First-principles data

Calculations on cubic TiAg₃S₄ (P4̄3m) with r2SCAN+rVV10 yield a perceptual lightness L* of 46, a colour parameter a* of 1, a CIELAB b* of -16 and a chroma (C*ab) of 16.
With DFT-r2SCAN, we obtain for tetragonal Au₂Cu₅Ge (I4/mmm) a ratio of absorption cross-section to particle volume for a small sphere suspended in water at wavelengths of 400 to 700 nm of 23 μm²/μm³ and a ratio of absorption cross-section to particle volume for a small sphere suspended in water at wavelengths of 700 to 1350 nm of 3.3 μm²/μm³.
Calculations on tetragonal Ga₂PdSc₂ (P4/mbm) with DFT-r2SCAN yield a zz component of the Sc electric-field-gradient tensor in its principal axis system of -2.73 ×10²¹ V/m², a quadrupole asymmetry parameter for scandium of 0.37, an unsigned quadrupole coupling constant (QCC) of Sc of 14.5 MHz, a frequency of the uppermost Sc NQR line of 3.07 MHz, a zz component of the Pd electric-field-gradient tensor in its principal axis system of 7.29 ×10²¹ V/m² and a quadrupole asymmetry parameter for palladium of 0.00.
Calculations on monoclinic PdHgF₅ (C2/c) with DFT-HSE06 yield a theoretical lowest direct bandgap of 2.39 eV.